First-principles data

formula & space group & method & result \\
\hline
TlBaMnBr$_{5}$ & C2/c & r2SCAN+U+rVV10 & Tl 6s electron count per atom (filled states) 2.0; occupied Tl 6s band centre relative to the VBM -3.23 eV; Tl 6p electron count per atom (filled states) 0.7; Ba 5p electron count per atom (filled states) 6.0; occupied Ba 5p band centre relative to the VBM -11.29 eV; Mn 3d electron count per atom (filled states) 5.2 \\
Ag$_{2}$Au$_{3}$Ge & Cmmm & DFT-r2SCAN & Ge 4p electron count per atom (filled states) 2.8; germanium 4p band centre (filled states only, Fermi level at zero) -4.37 eV \\
Zr$_{2}$PtGe$_{2}$ & P4/mbm & DFT-r2SCAN & Zr 4d electron count per atom (filled states) 3.1; zirconium 4d band centre (filled states only, Fermi level at zero) -2.70 eV; Pt 5d electron count per atom (filled states) 8.9; platinum 5d band centre (filled states only, Fermi level at zero) -4.16 eV; Ge 4s electron count per atom (filled states) 1.3; germanium 4s band centre (filled states only, Fermi level at zero) -10.04 eV \\
GaGeF$_{5}$ & Immm & DFT-r2SCAN & Ga 4s electron count per atom (filled states) 0.4; occupied Ga 4s band centre relative to the VBM -7.40 eV; Ga 4p electron count per atom (filled states) 0.6; occupied Ga 4p band centre relative to the VBM -5.14 eV; Ge 4s electron count per atom (filled states) 1.9; occupied Ge 4s band centre relative to the VBM -4.22 eV \\
Cs3Cu3Ta2S8 & C2 & r2SCAN+rVV10 & Cs 5p electron count per atom (filled states) 6.0; occupied Cs 5p band centre relative to the VBM -8.11 eV; Cu 3d electron count per atom (filled states) 9.7; occupied Cu 3d band centre relative to the VBM -1.88 eV; Ta 5d electron count per atom (filled states) 3.8; S 3p electron count per atom (filled states) 4.8 \\
LaIr3Si2 & Imma & DFT-r2SCAN & Si 3p electron count per atom (filled states) 2.8; silicon 3p band centre (filled states only, Fermi level at zero) -4.79 eV \\
La$_{3}$Mg$_{2}$Al & P4/mmm & DFT-r2SCAN & La 5d electron count per atom (filled states) 2.6; lanthanum 5d band centre (filled states only, Fermi level at zero) -1.32 eV; La 4f electron count per atom (filled states) 0.1; lanthanum 4f band centre (filled states only, Fermi level at zero) -0.78 eV; Al 3p electron count per atom (filled states) 2.0; aluminum 3p band centre (filled states only, Fermi level at zero) -1.50 eV \\
CrCoRu & P2$_{1}$/m & DFT-r2SCAN & Cr 3d electron count per atom (filled states) 5.0; chromium 3d band centre (filled states only, Fermi level at zero) -2.38 eV; Co 3d electron count per atom (filled states) 7.7; cobalt 3d band centre (filled states only, Fermi level at zero) -2.53 eV; Ru 4d electron count per atom (filled states) 7.3; ruthenium 4d band centre (filled states only, Fermi level at zero) -3.02 eV \\
Ca2MgZn4In3 & P-4m2 & DFT-r2SCAN & Zn 3d electron count per atom (filled states) 10; zinc 3d band centre (filled states only, Fermi level at zero) -7.46 eV; In 5s electron count per atom (filled states) 1.6; indium 5s band centre (filled states only, Fermi level at zero) -5.74 eV; In 5p electron count per atom (filled states) 3.4; indium 5p band centre (filled states only, Fermi level at zero) -2.28 eV \\
Sr$_{2}$RhPd$_{3}$Ge$_{4}$ & P-4m2 & DFT-r2SCAN & Rh 4d electron count per atom (filled states) 8.4; rhodium 4d band centre (filled states only, Fermi level at zero) -2.70 eV; Pd 4d electron count per atom (filled states) 9.3; palladium 4d band centre (filled states only, Fermi level at zero) -3.63 eV; Ge 4s electron count per atom (filled states) 1.5; germanium 4s band centre (filled states only, Fermi level at zero) -8.73 eV \\
HfRh$_{5}$As & P4/mmm & DFT-r2SCAN & As 4p electron count per atom (filled states) 3.4; arsenic 4p band centre (filled states only, Fermi level at zero) -4.93 eV \\
Sr$_{2}$Co$_{3}$ & P-3m1 & r2SCAN+rVV10 & Co 3d electron count per atom (filled states) 7.8; cobalt 3d band centre (filled states only, Fermi level at zero) -2.51 eV \\
Bi$_{2}$ZrO$_{5}$ & Pnma & DFT-r2SCAN & O 2p electron count per atom (filled states) 5.0; occupied O 2p band centre relative to the VBM -3.11 eV \\
Mg$_{14}$CoNi & Amm2 & DFT-r2SCAN & Co 3d electron count per atom (filled states) 8.0; cobalt 3d band centre (filled states only, Fermi level at zero) -2.19 eV; Ni 3d electron count per atom (filled states) 9.1; nickel 3d band centre (filled states only, Fermi level at zero) -1.44 eV \\
B20 PtGa & - & DFT-r2SCAN & Pt 5d electron count per atom (filled states) 9.0; platinum 5d band centre (filled states only, Fermi level at zero) -3.74 eV; Ga 4s electron count per atom (filled states) 1.1; gallium 4s band centre (filled states only, Fermi level at zero) -7.47 eV; Ga 4p electron count per atom (filled states) 2.2; gallium 4p band centre (filled states only, Fermi level at zero) -4.70 eV \\
V$_{3}$FeAs$_{4}$ & Pm & DFT-r2SCAN & V 3d electron count per atom (filled states) 3.9; vanadium 3d band centre (filled states only, Fermi level at zero) -1.89 eV; Fe 3d electron count per atom (filled states) 6.7; iron 3d band centre (filled states only, Fermi level at zero) -2.78 eV; As 4s electron count per atom (filled states) 1.6; arsenic 4s band centre (filled states only, Fermi level at zero) -11.50 eV \\
C$_{26}$H$_{18}$I$_{2}$N$_{2}$Pd & P-1 & r2SCAN+rVV10 & C 2p electron count per atom (filled states) 2.8; occupied C 2p band centre relative to the VBM -5.12 eV; I 5p electron count per atom (filled states) 5.4; occupied I 5p band centre relative to the VBM -0.95 eV \\
NaNdGa4Se8 & Fddd & r2SCAN+rVV10 & Nd 5d electron count per atom (filled states) 1.7; Ga 4s electron count per atom (filled states) 1.0; occupied Ga 4s band centre relative to the VBM -6.78 eV; Ga 4p electron count per atom (filled states) 1.7; Se 4p electron count per atom (filled states) 4.6; occupied Se 4p band centre relative to the VBM -2.03 eV \\
Ba2CaPt4Sb3 & P-4m2 & r2SCAN+rVV10 & Sb 5p electron count per atom (filled states) 3.8; antimony 5p band centre (filled states only, Fermi level at zero) -3.66 eV \\
LiHCl2 & Cm & r2SCAN+rVV10 & H 1s electron count per atom (filled states) 0.4; occupied H 1s band centre relative to the VBM -4.76 eV; Cl 3p electron count per atom (filled states) 5.6; occupied Cl 3p band centre relative to the VBM -1.11 eV \\
Rb3IrO4 & I4/mmm & DFT-r2SCAN & Rb 4p electron count per atom (filled states) 6.0; occupied Rb 4p band centre relative to the VBM -10.45 eV; Ir 5d electron count per atom (filled states) 6.4; occupied Ir 5d band centre relative to the VBM -4.18 eV; O 2p electron count per atom (filled states) 5.0; occupied O 2p band centre relative to the VBM -2.81 eV \\
CrMnFe$_{2}$N & P4/mmm & DFT-r2SCAN & N 2p electron count per atom (filled states) 4.3; nitrogen 2p band centre (filled states only, Fermi level at zero) -6.45 eV \\
Cu$_{2}$TeBr & P4mm & r2SCAN+rVV10 & Cu 3d electron count per atom (filled states) 9.8; copper 3d band centre (filled states only, Fermi level at zero) -2.66 eV; Te 5s electron count per atom (filled states) 1.9; tellurium 5s band centre (filled states only, Fermi level at zero) -11.58 eV; Te 5p electron count per atom (filled states) 4.4; tellurium 5p band centre (filled states only, Fermi level at zero) -3.20 eV \\
Ba$_{6}$Mg$_{5}$Zn & Cmmm & DFT-r2SCAN & Ba 5p electron count per atom (filled states) 6.0; barium 5p band centre (filled states only, Fermi level at zero) -14.23 eV; Zn 3d electron count per atom (filled states) 10; zinc 3d band centre (filled states only, Fermi level at zero) -7.15 eV \\
Ca$_{2}$Au$_{6}$Ge & Fm-3m & DFT-r2SCAN & Au 5d electron count per atom (filled states) 9.8; gold 5d band centre (filled states only, Fermi level at zero) -4.71 eV; Ge 4s electron count per atom (filled states) 1.6; germanium 4s band centre (filled states only, Fermi level at zero) -9.56 eV; Ge 4p electron count per atom (filled states) 3.3; germanium 4p band centre (filled states only, Fermi level at zero) -4.26 eV \\
Ag$_{3}$PoF$_{7}$ & Cm & DFT-r2SCAN & Ag 4d electron count per atom (filled states) 9.9; occupied Ag 4d band centre relative to the VBM -0.98 eV; Po 6p electron count per atom (filled states) 1.3; occupied Po 6p band centre relative to the VBM -5.88 eV; F 2p electron count per atom (filled states) 5.6; occupied F 2p band centre relative to the VBM -3.85 eV \\
TlBi2 & P6/mmm & r2SCAN+rVV10 & Tl 6s electron count per atom (filled states) 1.8; thallium 6s band centre (filled states only, Fermi level at zero) -5.86 eV; Tl 6p electron count per atom (filled states) 1.4; Bi 6s electron count per atom (filled states) 1.9; bismuth 6s band centre (filled states only, Fermi level at zero) -10.89 eV; Bi 6p electron count per atom (filled states) 3.0 \\
Hf$_{2}$TiGa & P4/mmm & DFT-r2SCAN & Hf 5d electron count per atom (filled states) 3.2; hafnium 5d band centre (filled states only, Fermi level at zero) -1.80 eV; Ti 3d electron count per atom (filled states) 2.8; titanium 3d band centre (filled states only, Fermi level at zero) -1.31 eV; Ga 4s electron count per atom (filled states) 1.1; gallium 4s band centre (filled states only, Fermi level at zero) -7.12 eV \\
Pd$_{5}$Cu$_{4}$In & P4/mmm & DFT-r2SCAN & Pd 4d electron count per atom (filled states) 9.5; palladium 4d band centre (filled states only, Fermi level at zero) -2.80 eV; Cu 3d electron count per atom (filled states) 9.8; copper 3d band centre (filled states only, Fermi level at zero) -2.07 eV; In 5s electron count per atom (filled states) 1.0; indium 5s band centre (filled states only, Fermi level at zero) -6.92 eV \\
PdPt$_{2}$Ge$_{4}$ & C2/m & DFT-r2SCAN & Ge 4p electron count per atom (filled states) 2.6; germanium 4p band centre (filled states only, Fermi level at zero) -3.96 eV \\
LiPdGa$_{2}$ & Fm-3m & DFT-r2SCAN & Pd 4d electron count per atom (filled states) 9.2; palladium 4d band centre (filled states only, Fermi level at zero) -3.96 eV; Ga 4s electron count per atom (filled states) 1.1; gallium 4s band centre (filled states only, Fermi level at zero) -6.91 eV; Ga 4p electron count per atom (filled states) 2.3; gallium 4p band centre (filled states only, Fermi level at zero) -3.65 eV \\
TlMgNpCl$_{6}$ & P-31c & r2SCAN+U & Cl 3p electron count per atom (filled states) 5.5; occupied Cl 3p band centre relative to the VBM -3.08 eV \\